First-principles data

## Hf3ZrNb2V2N8 (space group P1, #1)
MACE-MPA-0 (machine-learned potential) results
formation energy referenced to the Cm phases of Hf2NbVN4 and Zr2NbVN4: -2.953 meV atom⁻¹

## HfZrNbVN4 (space group P1, #1)
r²SCAN+rVV10 results
remark: doubtful: it includes the strain energy of another functional's geometry
formation energy referenced to the Cm phases of Hf2NbVN4 and Zr2NbVN4: 0.025 meV atom⁻¹